HgSbSe2S, 2D slab
functional: GGA-PBE
reciprocal of the direction-averaged inverse hole effective mass: 0.270 m_0

sulvanite-type TaCu3S4
functional: GGA-PBEsol
reciprocal of the direction-averaged inverse hole effective mass: 0.762 m_0